thermal ALD of W on W(110) from W(CO)6, then H2, doses: 10 Pa for 2 s then 100 Pa for 10 s, with 5 s purges by a mean-field microkinetic model on rev-vdW-DF2 (worse than guessing on published processes) (remark: this model missed its lab check; the model has no sink for the precursor's carbon, so any that stays limits growth; no growth of W, with solid WC favoured; that may be false, as this functional puts deposition too far uphill) => net number of W atoms deposited per unit area per cycle at 400 °C 0.00 atoms/nm²
monoclinic ZrO₂ [P2₁/c], Ga_{Zr} center, charge 0, spin 1/2, about C1 symmetry, nucleus: O with 1 Ga at 2.03 Å and 2 Zr at 2.03 to 2.05 Å, 2.71 Å from the atom with the most spin by r2SCAN on HSE06 geometries (remark: a lower, rearranged state exists) => eQV_zz/h at the ¹⁷O nucleus -0.81 MHz, site spin magnetisation (Voronoi-cell integration) 0.032 electrons
product complex of the vapor-phase ligand redistribution W(CH₃)F₅ + Al(CH₃)₃ → W(CH₃)₂F₄ + Al(CH₃)₂F, singlet spin state by PBE0-D3(BJ)//ωB97X-D3(BJ) (remark: not checked against measurements) => relative enthalpy ΔH at 298 K (isolated reactants taken as zero) -186.6 kJ mol⁻¹
reaction HfCp2N* + H* → HfCpN* + CpH* on Hf/N-terminated HfN(100) by harmonic transition-state theory on optB88-vdW//rev-vdW-DF2 (remark: the same calculation in rev-vdW-DF2 missed its lab check on barriers; an adsorbate's ring lies on the surface, and has nearly left its metal; the saddle is only one stage's, and another may be higher; the barrier may be far too high, as the path may not begin at the reactant's lowest pose; DFT didn't follow the whole path) => log10 of the forward rate constant in site⁻¹ s⁻¹ at 200 °C and unit coverages -11.2, log10 of the forward rate constant in site⁻¹ s⁻¹ at 300 °C and unit coverages -6.9, log10 of the forward rate constant in site⁻¹ s⁻¹ at 400 °C and unit coverages -3.9
amorphous In-Ga oxide (In:Ga = 1:2), H atom (of a hydroxyl; nearest O at 0.986 and 1.77 Å; its O has Ga at 2.00 Å (which has 5 O), In at 2.19 Å (5 O), In at 2.40 Å (6 O)) at interstitial H (charge +1; as a hydroxyl; nearest metals Ga at 2.5 Å, In at 2.6 Å, Ga at 2.6 Å, In at 2.7 Å and In at 2.9 Å) by LAK on r2SCAN geometries (remark: such values missed their lab check, which had only other elements; a learned potential made the glass) => ²H quadrupole coupling constant C_Q 0.227 MHz, quadrupolar asymmetry parameter ηQ 0.01
RuAl(110)/Pca2_1-Hf₀.₅Zr₀.₅O₂(001)/RuAl(110) heterostructure under short-circuit boundary conditions, 8 cation planes thick, ordered alloy, CsCl-type RuAl strained to fit the film, abrupt single-domain model, polarization counted from cubic fluorite, with 1/2 O removed and 1/2 F added for each outermost cation at its top interface, polarized away from the top interface by r2SCAN+rVV10 (remark: not checked against measurements) => out-of-plane electric field Ez inside the film (negative if antiparallel to P) 0.9 MV/cm
monoclinic HfO₂ [P2₁/c], (Y_{Hf} + Mg_{Hf}) complex, energetically preferred configuration in each charge state by HSE06 (remark: the supercell may bias an open shell's anisotropy; its two charges lie on unlike sites or axes; not checked against measurements) => (0/-1) charge transition level above the VBM at -1.5% hydrostatic volume change 1.041 eV, (0/-1) charge transition level above the VBM at +1.5% hydrostatic volume change 1.049 eV, ε(0/-1) − E_VBM at -2% biaxial (001) strain 1.168 eV, ε(0/-1) − E_VBM at +2% biaxial (001) strain 0.946 eV, defect level E(0/-1) − Ev, uniaxially stressed along [100] to -1% strain 1.095 eV, defect level E(0/-1) − Ev, uniaxially stressed along [100] to +1% strain 0.973 eV
α-quartz SiO₂(0001), bare surface closed by siloxane (Si–O–Si) bridges, with HCl added at 3.5 per nm², recoil ejection of OH from the surface, OH launched as a whole along the outward normal, its O having 1 bond to surface Si and lying 0.72 Å below the outermost atom, 1.44 nm² surface cell, T = 0 K by r2SCAN (remark: not checked against measurements) => energy cost of removing a neutral OH group with both fragment and surface held rigid 5.92 eV